Computed values

NiAl in Pm-3m, F trapped at a vacancy of Ni by r2SCAN+rVV10 on rescaled r2SCAN geometries (remark: not checked against measurements) -> log₁₀ cv for 50% F trapping at 100 °C (cv in vacancies per host atom) -28.7, log₁₀ cv for 50% F trapping at 400 °C (cv in vacancies per host atom) -16.2, log₁₀ cv for 50% F trapping at 800 °C (cv in vacancies per host atom) -10.5
clean Si(100)-p(2×2) surface with asymmetric dimers, N atom (bonded to 2 C and Zr, and to Si of the surface; one of 2 alike) of intact adsorbed Zr(NMe2)4, θ = 0.85 nm⁻² by HSE06 ΔSCF on r2SCAN+rVV10 geometries (remark: not checked against measurements) -> N 1s core-level shift relative to N bonded to 2 C and Zr in gas-phase Zr(NMe2)4 1.41 eV
dried amorphous SiO2 with strained, exposed Si sites, 1.4 free OH/nm² and adsorbed MoCl5, molecular adsorption, coverage 0.69 nm⁻² by RPBE-D3//r2SCAN+rVV10 (remark: the same calculation in r2SCAN+rVV10 missed its lab check; one small patch, and a learned potential made the glass; the surface is metastable, as it has a lower form; at best metastable, as a reacted form is lower in r2SCAN+rVV10) -> energy of adsorption, negative when adsorption is favorable -0.67 eV
chlorine substituting for oxygen in amorphous gallium zinc oxide with Ga:Zn = 1:1, at an O site with original Ga–O bonds of 1.92 and 1.96 Å and Zn–O bonds of 2.00 and 2.21 Å by HSE06 (relaxed in HSE06) (remark: a learned potential made the glass; not checked against measurements; one site in one model) -> energy of reaction of ½Cl2 with the oxygen vacancy of charge 0 to give a filled site of charge +1 (Fermi level at the bottom of the conduction band, negative if energetically favourable) -2.39 eV, energy of reaction of ½Cl2 with the oxygen vacancy of charge +2 to give a filled site of charge +1 (Fermi level at the bottom of the conduction band, negative if energetically favourable) -3.29 eV
a-Si3N4 with 4.3 F/nm² and 4.3 NH/nm², reaction N-H* + HfCp(NMe2)3 → N-Hf(C5H5)(NMe2)2* + HNMe2 (HfCp(NMe2)3 = (cyclopentadienyl)tris(dimethylamido)hafnium), supercell area 1.16 nm², p_gas = 10 Pa by transition-state theory on optB88-vdW//r2SCAN+rVV10 (remark: not checked against measurements; its edge-sharing tetrahedra may be unusually reactive; one patch of a glass that a learned potential made; other bonds change too; the slab has a lower form) -> Arrhenius activation energy for desorption of the gaseous product at 250 °C 0.72 eV, log10 k_des (k_des in s⁻¹) for the gaseous product at 250 °C 12.8
2H-WS2 in P63/mmc, interstitial H, 2H polytype, at the measured lattice, charge +1, D3h symmetry, local vibrational mode: the highest of 3, 2-fold degenerate by HSE -> harmonic vibrational wavenumber 1605 cm^-1
(O2)_i in low-density a-InGaZnO4 (ρ = 4.75 g cm⁻³), void-adjacent site where it sits as triplet O2 in charge state 0, neither O bonded to a metal, EF at the CBM, relative to O2 gas by r²SCAN (remark: a learned potential made the glass; not checked against measurements, and a related check on crystals missed; without dispersion; one site in one model) -> E_f (q = 0) -0.21 eV, E_f (q = -1) -0.82 eV, E_f (q = -2) -0.89 eV
amorphous ternary oxide containing indium and zinc in a mole ratio of 1 to 5, Zn atom (bonded to 4 O; 2.20 Å from the defect) at an O vacancy holding one H (charge +1; as H on metal; the missing O was bonded to 1 In and 4 Zn; nearest metals Zn at 1.8 Å, Zn at 2.2 Å, In at 2.2 Å, Zn at 2.6 Å and Zn at 2.7 Å) by HSE06 on r2SCAN geometries (remark: such values missed their lab check; a learned potential made the glass) -> C_Q(⁶⁷Zn) 19.0 MHz
Si0.5Ge0.5(100) 2×1 with a single F bonded to each dimer atom, etch step F(g) → F (on the site's own Ge), with none of the surface's bonds parted (the first reaction of F• near the Ge-Ge back bond of (*Ge)2GeF2; once the site has reacted with 1 F2), cell area 1.22 nm² by r2SCAN+rVV10 (remark: its electronic state is in doubt; one random arrangement of the alloy) -> zero-point energy correction to the reaction energy, from separated reactants to product 0.05 eV
Hf2Si2O5N2 in non-crystalline form, reaction Si-N + H2O → Si-OH + H-N of one molecule with one Si-N bond, one representative 1.69 Å bond, attacked Si coordinated by 2 O and 2 N, leaving N by 3 Si at 120° and 151° to that bond by r2SCAN+rVV10 (remark: a learned potential made the glass; other bonds change too; the attacked bond doesn't fully break) -> zero-point correction to ETS, with the free gas and the empty glass as reference 0.02 eV, ΔE_ZPE for the reaction (starting from the free gas and the empty glass) 0.16 eV
amorphous ternary oxide containing gallium and zinc in a mole ratio of 1 to 2, O atom (bonded to 2 Ga and 1 Zn at 1.82 to 1.92 Å), melt-quench model no. 2, without defects by LAK on r2SCAN geometries (remark: such values missed their lab check; a learned potential made the glass) -> ¹⁷O quadrupole coupling C_Q (eQV_zz/h) 4.94 MHz
cyclo[C(C(CH3)2)CHCHC(CH3)(O)CHCH]_ad → cyclo[C(C(CH2)(CH3))CHCHC(CH3)(O)CHCH]_ad + H_ad on the (10-11) surface of Ru by optB88-vdW//rev-vdW-DF2 (remark: the same calculation in rev-vdW-DF2 missed its lab check) -> forward barrier Ea,fwd, referenced to the adsorbed reactant 0.48 eV
GeAsSe in Pnna, phosphorus interstitial (P_i), chemical potentials referenced to the elemental phases by rev-vdW-DF2 with HSE06 band edges (remark: a lower state may be missing; not checked against measurements) -> formation energy with the Fermi level at midgap 1.45 eV, energetically most favorable charge state, Fermi level halfway between VBM and CBM -1 e
Mo3Al in Pm-3n, free-standing 0.75 nm thick (111) film, 11 atomic layers, both faces Al-terminated, 300 K, current along [10-1] by r²SCAN (remark: not checked against measurements; very sensitive to the Fermi level) -> ballistic conductance normalised to width 1.91 G₀/nm, Sharvin conductance per unit cross section GSh/A 0.197 ×10¹⁵ S/m², ratio of ballistic conductance per cross-sectional area to that of the bulk 0.397, conductivity normalised by its bulk value at the same constant τ 0.104
gaseous Ti(NH2)⁻, triplet, anion of: amidotitanium by ωB97X-D3(BJ) -> Hirshfeld partial charge on titanium -0.63 e, sum of Hirshfeld atomic charges in the amido ligand -0.37 e, Hirshfeld spin population on the Ti atom 1.97, net spin population on the amido moiety in the Hirshfeld scheme 0.03
the gas-phase ligand exchange BCl3 + AlI3 → BCl2I + AlClI2 by ωB97X-D3(BJ) -> ΔSTS (298 K, 1 bar, singlet, step 2 of 2, vs. separated reactants) -162.6 J/(mol K), ΔZPE‡ relative to separated reactants (singlet path, step 2 of 2) -0.1 kJ mol⁻¹
surface reaction Al(N(CH3)2)Br(ads) → Al(N(CH3)2)(ads) + Br(ads) on Al3Sc(111) with Al/Sc termination by rev-vdW-DF2 (remark: this method puts whole depositions too far uphill) -> reaction energy E_rxn, non-interacting separate adsorbates 0.20 eV
bimolecular gas-phase addition step HI + MoOF4 → Mo(OH)F4I by ωB97X-D3(BJ) -> H···I separation in the product after cleavage of this bond 3.00 Å, Mayer bond order of the broken H-I bond in the product 0.00, Mo–I internuclear separation for the product's new bond 2.67 Å, MBO of the newly formed Mo–I bond in the product 1.22, H–O internuclear separation for the product's new bond 0.97 Å, MBO of the newly formed H–O bond in the product 0.93
gas-phase ion-pair dissociation e⁻ + SiHFBrI → SiHBrI⁺ + F⁻ + e⁻ by ωB97M-V//ωB97X-D3(BJ) (remark: not checked against measurements) -> reaction threshold energy from thermochemistry at 0 K 10.53 eV
wurtzite Ga0.75Sc0.25N with Y on 4.17% of the cation sites, stress-free, one quasi-random Ga34Sc12Y2N48 cell by HSE06 on r2SCAN+rVV10 geometries (remark: this method missed its lab check) -> calculated band gap (counting any defect levels) 3.60 eV
In(OAc)2(g) dissociating to In(OAc)(g) and OAc(g) by B2GP-PLYP-D3(BJ)//ωB97X-D3(BJ) (remark: not checked against measurements) -> dissociation energy at 0 K 2.03 eV
the gas-phase dissociative ionization e⁻ + GaCpCl2 → GaCl2⁺ + Cp + 2 e⁻ by r2SCAN-D4//ωB97X-D3(BJ) (remark: not checked against measurements) -> reaction threshold energy from thermochemistry at 0 K 10.77 eV
ZB InAs, substitutional Br on the As site, atoms exchanged with reservoirs of the pure elements by HSE (remark: not checked against measurements) -> formation energy with the Fermi level at midgap -0.44 eV, energetically most favorable charge state, Fermi level halfway between VBM and CBM 2 e, defect formation energy at the valence band maximum (q = +2) -0.87 eV
gaseous Mo(allyl)2, name: bis(allyl)molybdenum by binary-encounter-Bethe (BEB) theory on Hartree-Fock orbitals with an ωB97M-V threshold (remark: not checked against measurements; Hartree-Fock's electronic state may differ from DFT's; a ground state's spin is unsure) -> total electron-impact ionization cross section Q_ion(8 eV) 0.194 Å², total electron-impact ionization cross section Q_ion(10 eV) 1.00 Å², total electron-impact ionization cross section Q_ion(12 eV) 2.42 Å², total electron-impact ionization cross section Q_ion(15 eV) 4.79 Å², total electron-impact ionization cross section Q_ion(20 eV) 9.19 Å², total electron-impact ionization cross section Q_ion(30 eV) 15.4 Å²
H_i near the a-HfO2/a-SiO2 interface, 0.4 Å deep in the amorphous SiO2 measured from interface #2, number of bonds: 1 to O for charge +1 e, 1 to Si for charge -1 e by HSE (remark: one site in one model) -> net spin moment of the cell at charge +1 0.00 μ_B, distance from the H atom to its nearest bonded neighbor, O, in the +1 charge state 1.007 Å, intrinsic atomic orbital (IAO) partial charge of H in charge state +1 0.39 e
the aqueous equilibrium [TeOF4(OH)]⁻ ⇌ [TeO2F4]²⁻ + H⁺ by ωB97M-V/SMD//B3LYP-D4 with 12 explicit outer waters (remark: this method missed its lab check; the method's mean absolute error on like measurements is 1.6 log units) -> negative base-10 logarithm of the acid dissociation constant at 25 °C 4.8, ΔG° of reaction at 25 °C 27.1 kJ mol⁻¹
reaction SiCl* → Cl* + Si* on Si/Ti-terminated Ti5Si3(0001) by harmonic transition-state theory on RPBE//rev-vdW-DF2 (remark: the program warned about an electronic state; its magnetic state may differ from rev-vdW-DF2's; the barrier may be too low, as DFT didn't follow the whole path) -> base-10 logarithm of the forward reaction rate constant in s⁻¹ at 200 °C 11.9, base-10 logarithm of the forward reaction rate constant in s⁻¹ at 300 °C 12.0, base-10 logarithm of the forward reaction rate constant in s⁻¹ at 400 °C 12.0
one hafnium atom incorporated in MnP-type RhSi at the rhodium lattice site 0.5 Å below the (011) surface terminated by silicon, axes chosen so that b < a < c by r2SCAN+rVV10 on rescaled rev-vdW-DF2 geometries (remark: the same calculation in rev-vdW-DF2 missed its lab check on pure metals) -> Hf-for-Rh substitution energy vs. solid hafnium and rhodium 1.19 eV, segregation energy ΔE_seg referenced to a like site 3.3 Å beneath the surface (negative values favour this site) -0.03 eV
initially bare (10-10) surface of wurtzite ZnO, with 3.0 nm⁻² O each replaced by 2 Br, cell area 1.34 nm² by r2SCAN+rVV10 (remark: a rebuilt layer, which a real surface needn't reach) -> N_broken (back bonds, per cell) 1
Hf2Ge in I4/mcm, r2SCAN structure by r²SCAN -> ρλ along the a axis at constant λ 30.2 ×10⁻¹⁶ Ω m², ρ₀λ product along c (constant mean free path approximation) 10.9 ×10⁻¹⁶ Ω m², resistivity-mean free path product ρλ in the constant-λ approximation (from the orientationally averaged conductivity) 19.0 ×10⁻¹⁶ Ω m²
O(2×1)/Mo(110) with threefold-hollow adsorption at θ_O = 0.5, O atom (bonded to C; O-C 1.13 Å) of intact adsorbed Mo(CO)6, θ = 0.89 nm⁻² by PBEsol ΔSCF on r2SCAN+rVV10 geometries (remark: not checked against measurements; at best metastable, as a reacted form is lower) -> chemical shift ΔEb of the O 1s photoelectron line against C-bonded O in Mo hexacarbonyl vapour, on adding the substrate's work function before adsorption -1.57 eV
O/Cu(110) with 5.6 O atoms nm⁻² adsorbed on the originally clean surface, reaction 1/2 O2(g) → O(surface), cell area 0.72 nm² by RPBE//r2SCAN+rVV10 (remark: r2SCAN+rVV10 missed its lab check; a rebuilt layer, which a real surface needn't reach) -> integral reaction energy at this coverage, averaged from zero coverage -1.51 eV, incremental reaction energy, averaged from 2.8 per nm² up to this coverage -1.60 eV